Simulation summary

RPBE gives O diffusion within the Σ5 symmetric tilt grain boundary with (310) boundary plane and [001] tilt axis in fcc Au (remark: the same calculation in r2SCAN missed its lab check) a substitutional oxygen energy relative to the most stable oxygen state there of 0.11 eV and an energy of the O interstitial relative to the lowest-energy O configuration there of 0.00 eV.

RPBE gives O diffusion along the (10$\bar{1}$1)[1$\bar{2}$10] symmetric tilt grain boundary in hcp Ti (remark: the same calculation in r2SCAN missed its lab check) a substitutional oxygen energy relative to the most stable oxygen state there of 1.78 eV and an energy of the O interstitial relative to the lowest-energy O configuration there of 0.00 eV.

RPBE predicts that O diffusion along the coincidence interface of Ru(0001) with O-terminated α-quartz SiO2(0001) (surface cell ratio 13:4, misorientation 13.9°, ε1 = -0.9% and ε2 = -0.9% in SiO$_{2}$) (remark: the same calculation in r2SCAN missed its lab check; an idealized interface) has a substitutional oxygen energy relative to the most stable oxygen state there of 1.17 eV.